Simulation summary

With r²SCAN, we obtain for YRuRh2C [P4/mmm] a field gradient Vzz (Rh) of 1.76 ×10²¹ V/m², a field gradient's asymmetry (Rh) of 0.25, a field gradient Vzz (C) of -0.90 ×10²¹ V/m² and a field gradient's asymmetry (C) of 0.00.